First-principles data

Calculations on an O vacancy with 2 N in place of 2 O beside it near the interface of amorphous Al2O3 on β-Ga2O3(-201) (1.1 Å into the amorphous Al2O3 from interface 1) with HSE06 (remark: one site in one model; this method missed its lab check) yield an isotropic part of the 27Al hyperfine tensor at the atom with the largest spin, charge state -1 of 624.6 MHz.

With HSE06, we obtain for an O vacancy near the a-Al$_{2}$O$_{3}$/c-In$_{2}$O$_{3}$(001) (bixbyite) interface (z = 3.0 Å into a-Al$_{2}$O$_{3}$ (z = 0 at interface 1), bonding neighbors: 3 Al) (remark: one site in one model; this method missed its lab check) an isotropic part of the 27Al hyperfine tensor at the atom with the largest spin, charge state +1 of 320.6 MHz.

With HSE06, we obtain for an O vacancy with added H near the interface of Al2O3 on As-terminated GaAs(001) (1.8 Å into the amorphous Al2O3 from interface 1, the upper As-terminated (001) face of GaAs against Al2O3) (remark: one site in one model; its depth differs with its charge; this method missed its lab check) an isotropic part of the 27Al hyperfine tensor at the atom with the largest spin, charge state 0 of 391.2 MHz.